First-principles data

Task: estimate the r2SCAN+rVV10 result for C3H6K2N10O4 in P-1.
Answer: mean Bader charge (K) 0.88 e, mean Bader charge (C) 1.21 e, mean Bader charge (O) -1.12 e, mean Bader charge (N) -0.46 e and mean Bader charge (H) 0.61 e

Q: What does r2SCAN meta-GGA give for AlVMn2 in P4/mmm?
A: The mean Bader charge (Mn) is -0.49 e, the mean Bader charge (V) is 0.57 e and the mean Bader charge (Al) is 0.42 e.

Task: estimate the r2SCAN meta-GGA result for ordered SrAu2Sn0.5Si1.5 in P-4m2.
Answer: mean Bader charge (Sr) 1.43 e, mean Bader charge (Au) -1.03 e, mean Bader charge (Sn) 0.40 e and mean Bader charge (Si) 0.28 e

Q: What does r2SCAN meta-GGA give for Ga6Pt3La2 in P-62m?
A: The mean Bader charge (La) is 1.65 e, the mean Bader charge (Pt) is -1.49 e and the mean Bader charge (Ga) is 0.20 e.

Task: estimate the r2SCAN meta-GGA result for AuPt2Ge4 in C2/m.
Answer: mean Bader charge (Pt) -0.92 e, mean Bader charge (Au) -0.40 e and mean Bader charge (Ge) 0.56 e

Q: What does r2SCAN meta-GGA give for Zn3Ag2Pd in P4/mmm?
A: The mean Bader charge (Pd) is -0.54 e, the mean Bader charge (Ag) is -0.28 e and the mean Bader charge (Zn) is 0.37 e.

Q: What does r2SCAN+U give for CeKRb2Cl6 in P2_1/c?
A: The mean Bader charge (Rb) is 0.88 e, the mean Bader charge (K) is 0.86 e, the mean Bader charge (Ce) is 2.09 e and the mean Bader charge (Cl) is -0.79 e.

Task: estimate the r2SCAN meta-GGA result for Sn5Ni3Ca2 in Cmc2_1.
Answer: mean Bader charge (Ca) 1.34 e, mean Bader charge (Ni) -0.65 e and mean Bader charge (Sn) -0.14 e

Q: What does r2SCAN meta-GGA give for Ru2CaBa3O9 in P-3m1?
A: The mean Bader charge (Ba) is 1.60 e, the mean Bader charge (Ca) is 1.56 e, the mean Bader charge (Ru) is 2.09 e and the mean Bader charge (O) is -1.17 e.

Task: estimate the r2SCAN meta-GGA result for double perovskite DySr2SbO6.
Answer: mean Bader charge (Sr) 1.62 e, mean Bader charge (Dy) 2.17 e, mean Bader charge (Sb) 3.05 e and mean Bader charge (O) -1.41 e

Q: What does r2SCAN+rVV10 give for Sr3Pm2UP6 in C2/m?
A: The mean Bader charge (Sr) is 1.43 e, the mean Bader charge (Pm) is 1.74 e, the mean Bader charge (U) is 1.85 e and the mean Bader charge (P) is -1.60 e.

Q: What does r2SCAN meta-GGA give for Sn2Co in Cmce?
A: The mean Bader charge (Co) is -0.41 e and the mean Bader charge (Sn) is 0.21 e.